Computed values

Pd_5/RuAl(110) (clean surface), lowest form found, unreacted with the surface by RPBE (remark: the same calculation in r2SCAN+rVV10 missed its lab check; this method wrongly makes the bulk metal magnetic) => formation energy per atom with respect to bulk metal -0.25 eV
ligand exchange reaction [TiO(H2O)5]²⁺ + C4H6O5 → [TiO(C4H6O5)(H2O)4]²⁺ + H2O in water, ligand, in any protonation state: L-malate by LC-ωPBE-D3(BJ)/SMD//B3LYP-D4 with no outer waters (remark: not checked against measurements, and ωB97M-V/SMD's mean absolute error on binding constants is 9.3 log units) => logarithm of the equilibrium constant (log_10 K) at 25 °C -1.9
WSi2 [I4/mmm, #139], Si self-interstitial (Si_{i}) by RPBE (remark: not checked against measurements; may not be converged with the cell's size) => effective energy of formation of the defect at 300 °C, stoichiometric crystal 5.66 eV
adsorbate-free Cu (100) facet, Cl atom (in Cl4W; bonded to W, and to Cu of the surface; one of 4 alike) of the adsorbed product of the step WCl5 → WCl4* + Cl*, coverage 0.99 per nm² by r2SCAN+rVV10 (remark: may be in another magnetic state; the product may have lower forms) => bond length d(Cl-W) 2.39 Å, d(Cl–Cu_surf) 2.33 Å, height above the topmost non-hydrogen atom of the adsorbate-free surface 2.5 Å
amorphous SiOₓ with x = 1.5 (modelled as Si44O66), one triplet O2 molecule, at one cell's lowest site, centred 2.99 Å from the nearest atom of the undisturbed glass, closest contact O to O 2.93 Å by r2SCAN+rVV10 (remark: not checked against measurements; the glass is a bond-switching model; the search can miss sites where the gas takes an electron or reacts) => E(host + dissolved gas) − E(host) − E(free gas) -0.32 eV, zero-point correction to the dissolution energy 0.02 eV
baddeleyite-type HfO2, pair made of S replacing O and S replacing O (SO–SO), charge +1, spin 1/2, on the O site with 3 Hf at a mean 2.08 Å and the O site with 3 Hf at a mean 2.08 Å, about C1 symmetry by PBEsol on HSE06 geometries (remark: this charge is never the stable one) => total spin-up minus spin-down population of the Hf atoms 0.10 electrons, total spin-up minus spin-down population of the O atoms 0.18 electrons, total spin-up minus spin-down population of the S atoms 0.71 electrons
Zn at the Σ5 (001) twist grain boundary in fcc Ir, one solute atom per 0.74 nm² by GGA-PBEsol (remark: only its sign in r2SCAN was checked against measurements) => Rice-Wang change in work of separation per solute atom, solute at its most stable site on either fracture surface (negative if embrittling) -0.93 eV
cubic InP [F-43m, #216], Cu replacing In (CuIn), net spin 2 μB at charge 0 and 1 μB at charge -1 by HSE06 hybrid DFT => mass-weighted lattice relaxation ΔQ between the 0 and -1 charge states 1.99 amu^½ Å, largest atomic displacement between the 0 and -1 charge states 0.08 Å
bare (110)-oriented Mo, band of the antisymmetric deformation of CH3 bonded to Ga and Mo (the higher in wavenumber of 2 such; one mode per cell) at the reacting site after the step GaMe3 → GaMe2* + Me*, 1.1 nm² cell by rev-vdW-DF2 (remark: not checked against measurements; the product may have lower forms) => integrated IR absorption intensity per cell, polarised along the surface normal 0.8 km/mol
periclase (MgO), pair made of B replacing Mg and an interstitial H atom (B_{Mg}–H_{i}), charge +1, spin 1/2, about Cs symmetry, nucleus: O with 5 Mg at 1.99 to 2.07 Å, 2.79 Å from the atom with the most spin, mean of 2 alike by PBEsol on HSE06 geometries (remark: this charge is never the stable one) => isotropic ¹⁷O hyperfine constant A_iso -20.1 MHz, ¹⁷O dipolar hyperfine coupling T (A∥ = a_iso + 2T) -4.76 MHz, ¹⁷O CQ 1.05 MHz, integrated spin magnetization in the atom's Voronoi volume 0.030 electrons
alpha-Al2O3 [R-3c, #167], pair made of Ga replacing Al and an O vacancy defect (GaAl–VO), charge +1, spin 1/2, about C1 symmetry, nucleus: O with 3 Al at 1.84 to 1.97 Å and 1 Ga at 1.90 Å, 1.9 Å from the atom with the most spin by HSE06 hybrid DFT (remark: this charge is never the stable one) => l = 1 component of the spin population in the atom's PAW sphere 0.025 electrons
the reactant complex of the gas-phase ligand exchange Ta(N(CH3)2)5 + AlH(CH3)2 → TaH(N(CH3)2)4 + Al(N(CH3)2)(CH3)2, singlet by PW6B95-D3(BJ)//ωB97X-D3(BJ) (remark: not checked against measurements) => ΔH_298 with respect to the isolated reactants -97.8 kJ mol⁻¹
hydroxylated (-111)-oriented monoclinic ZrO2 surface with 4.5 × 10¹⁴ bridging OH/cm², band of the bend of OH bonded to Hf and two Zr (the lower in wavenumber of 2 such; one mode per cell) at the reacting site before the step O-HfCl3* + H2O → O-HfCl2(OH)* + HCl (earlier: HfCl4 binds at O-H and loses Cl as HCl), 1.3 nm² cell by GGA-PBEsol (remark: not checked against measurements; rough, from few k-points) => infrared band strength per cell, summed over the two in-plane axes 190 km/mol
a-Ga-Zn-O (cation ratio Ga:Zn = 2:1), Ga atom (bonded to 4 O; 3.99 Å from the defect) at interstitial H (charge -1; as a hydroxyl; nearest metals Zn at 2.3 Å, Ga at 2.4 Å, Ga at 2.5 Å, Zn at 2.6 Å and Ga at 3.3 Å) by HSE06 on r2SCAN geometries (remark: such values missed their lab check; a learned potential made the glass; it may ionize in a larger cell; metals trap two of the electrons) => ⁷¹Ga quadrupolar coupling constant C_Q -11.4 MHz
gas-phase dissociative electron attachment e⁻ + MoO2H(iPr-amd) → Mo(O)H(iPr-amd) + O⁻, iPr-amd: N,N'-diisopropylacetamidinato by r2SCAN-D4//ωB97X-D3(BJ) (remark: not checked against measurements; a ground state's spin is unsure) => thermodynamic energy threshold E_thr at 0 K 5.09 eV
As2Se3 [C2/m], Gd on As's site, on the 4i site with 6 Se neighbours at a mean 2.68 Å, with the pure elements as reservoirs by rev-vdW-DF2 with HSE06 band edges (remark: the guest's 4f shell is frozen; not checked against measurements) => energy of defect formation with the Fermi level at the gap centre -3.93 eV, favoured charge state with the Fermi energy at the middle of the band gap 0.00 e